DFT results

crystal	symmetry	system	functional	charge gap of the paramagnetic DMFT solution [eV]	mass enhancement m*/m from DFT+DMFT	linear specific-heat coefficient γ (DMFT, per f.u.) [mJ/(mol K²)]	maximum persistent local moment μ_loc (one Cartesian component, paramagnetic DMFT) [μ_B]	largest equal-time local moment along one axis in DMFT [μ_B]
Mn3Os	I4/mmm	double counting: fixed, kelvin: 600	PBEsol+DMFT at 600 K with a fixed double counting, paramagnetic	0.0	2.6	44.3	1.3	2.44
Cu3LaNi4O12	Im-3	double counting: following, kelvin: 600	PBEsol+DMFT at 600 K, paramagnetic	0.0	2.1	52.7	0.5	1.36